First-principles data

compound & space group & case & theory & remark & result & measured \\
\hline
BaAg2TiSe4(010) slab & I222 & 11.2 Å film & PBEsol & - & ionization potential 5.47 eV & - \\
CdTe & P3m1 & Cd(i)^0 center, 36-atom cell & PBEsol & - & calculated widest gap near the Fermi level 0.252 eV; calculated gap between filled and empty levels 0.149 eV & undoped CdTe (F-43m): band gap 1.5 eV (bulk) \\
YSc3AlN5 & Cm & - & PBEsol & doubtful: the gap is so narrow that the bands may be crossed or inverted & calculated band gap 0.02 eV & - \\
SnGeTeSe3 & - & two-dimensional (2D) nanosheet & PBE+SOC & doubtful & work function 5.25 eV & - \\
RuFe2Pt & P4/mmm & - & PBEsol & - & lattice constant a 3.823 Å; lattice constant c 3.490 Å & - \\
HfW2CrN2(110) slab & P4mm & 8.6 Å film & LDA & doubtful & mean distance to the nearest neighbour 2.064 Å; distance between the film's outermost nuclei 6.851 Å; shortest distance between two atoms 1.909 Å & - \\
Pt2GeSi(100) slab & Pmn21 & 7.3 Å film & optB88-vdW & - & density of states within about 0.2 eV of the Fermi level 0.435 states/eV per atom & - \\
GeSi2N4 & Pm & Va(Ge)^0 center (site 1 of 2), 28-atom cell & PBEsol & - & net spin moment of the cell 3.999 μB & - \\
fcc Ti & - & Sc(Ti) center, 1 in 27 & PBE & - & density of states within about 0.4 eV of the Fermi level 1.693 states/eV per atom & - \\
Li2GaAlO4(010) slab & C2/m & 4.3 Å film & HSE06@PBE & - & calculated smallest direct gap 3.697 eV & - \\
Sc3InN4 & R-3m & - & PBEsol & - & lattice constant a 3.207 Å; lattice constant c 31.10 Å & - \\
InGaSe2 & P-3m1 & two-dimensional (2D) nanosheet, 3 layers & r²SCAN+D3(BJ) & doubtful & ionization potential 5.81 eV & - \\
Ge5Si3 & P3m1 & - & HSE06@PBE & - & calculated widest gap near the Fermi level 0.725 eV; calculated gap between filled and empty levels 0.725 eV & - \\
WMoGe2Si2 & C2/m & - & AM05 & - & calculated band gap 0.00 eV & - \\
c-BAs & - & Va(B)^0 center, 54-atom cell & PBE & doubtful & net spin moment of the cell 0.175 μB; largest spin moment on one atom 0.009 μB & - \\
zinc-blende InSb & F-43m & (110) surface, 4.6 Å film & r2SCAN & - & ionization potential 5.01 eV & ionisation energy 4.77 eV (single crystal, (110) face, 300 K, p-type, 5e14 cm-3, photoelectric emission) \\
TaPbS2 & P63/mmc & Va(Pb)^0 center, 32-atom cell & PBE & doubtful & density of states within about 0.4 eV of the Fermi level 0.376 states/eV per atom & - \\
GeO2 & R32 & - & rSCAN & doubtful: it includes the strain energy of another functional's geometry & formation energy -1.72 eV/atom & GeO2 (amorphous): formation enthalpy -128.3 kcal/mol (298 K, glass) \\
GaAlN2 & P3m1 & neutral Al-on-Ga antisite, under +0.5% of biaxial strain in the (0001) plane, 36-atom cell, from the pure elements & PBEsol & - & formation energy -1.79 eV & - \\
ThRu2B2 & Fddd & Va(Th)^0 center, 30-atom cell & r2SCAN & - & mean outward shift of the defect site's first shell of neighbours 0.026 Å; largest shift of a host atom 0.122 Å & - \\
KTlCl2 & P-3m1 & (10-10) surface, 7.5 Å film & PBEsol & - & mean distance to the nearest neighbour 2.962 Å; distance between the film's outermost nuclei 5.530 Å; shortest distance between two atoms 2.924 Å & - \\
HfZr5N4 & Pm & - & r2SCAN & - & density 7.948 g/cm³; mean distance to the nearest neighbour 2.282 Å; lattice constant a 5.637 Å; lattice constant b 3.256 Å; lattice constant c 8.082 Å; β of the conventional cell 103.4 ° & - \\
HfTi3Si8 & C222 & Ge(Si) center (site 1 of 3), 1 in 16 & PBE & doubtful: it includes the strain energy of another functional's geometry & substitution energy 0.37 eV & - \\
antifluorite K2S(111) slab & - & 8.3 Å film & LDA & - & calculated smallest direct gap 2.265 eV & - \\
zinc-blende GaP & F-43m & O(i)^0 center, 32-atom cell, Ga-rich & PBEsol & - & formation energy -1.24 eV & - \\
LiC6 & P6/mmm & Cu substituting for Li, under -3% of biaxial strain in the (0001) plane, 1 in 6 & PBE & doubtful: it includes the strain energy of another functional's geometry & substitution energy 2.48 eV & - \\
R8 Si & - & Si(i)^0 center, 32-atom cell & PBE & - & largest shift of a host atom 1.030 Å & - \\
PbGe2SeTe2 & P3m1 & Va(Te)^0 center (6-fold site), 24-atom cell & GLLB-SC & - & calculated widest gap near the Fermi level 0.950 eV; calculated gap between filled and empty levels 0.950 eV & - \\
HfTi3N4 & R-3m & Va(Ti)^0 center (site 2 of 2), 32-atom cell & PBE & - & density of states within about 0.4 eV of the Fermi level 0.344 states/eV per atom & - \\
Ga5As3Sb2 & Cm & - & PBE & - & mean distance from Ga to its 4 nearest neighbours 2.573 Å & - \\
Cd2STe & R3m & Va(S)^0 center (site 1 of 2), 32-atom cell, from the pure elements & PBE+D4 & doubtful: it includes the strain energy of another functional's geometry & formation energy 2.64 eV & - \\
V2FeCo5N2 & Fmmm & - & PBEsol & - & density 7.858 g/cm³; mean distance to the nearest neighbour 1.990 Å; lattice constant a 7.269 Å; lattice constant b 7.317 Å; lattice constant c 7.635 Å; mean distance from Fe to its 2 nearest neighbours 1.834 Å & - \\